Calculated properties

r²SCAN on r²SCAN+rVV10 geometries run on α-cristobalite SiO2(101) surface with 4.9 single silanol groups per nm², C atom (bonded to 3 H and Al) of intact adsorbed AlMeCl2, coverage 0.61 per nm² finished: C Bader charge (ground state) = -0.77 e, net Bader charge of the core-ionized carbon atom, core-hole charge included = -1.39 e, ΔN_Bader of the adsorbate (core-hole state minus ground state, overestimates charge transfer) = 0.06